Calculated properties

Zr3NiIrCuAl3 in P-6, hexagonal
functional: r2SCAN meta-GGA
electric field gradient (EFG) Vzz at aluminum nuclei: -0.81 ×10²¹ V/m²
(Vxx − Vyy)/Vzz at the Al site: 0.83
size of the Al NMR quadrupolar coupling CQ: 2.88 MHz
maximum aluminum nuclear quadrupole resonance (NQR) frequency: 0.784 MHz

ordered NiGe0.125Si0.875 in P-1, triclinic
functional: r2SCAN meta-GGA
electric field gradient (EFG) Vzz at germanium nuclei: 5.06 ×10²¹ V/m²
(Vxx − Vyy)/Vzz at the Ge site: 0.74
size of the Ge NMR quadrupolar coupling CQ: 24.0 MHz
maximum germanium nuclear quadrupole resonance (NQR) frequency: 3.81 MHz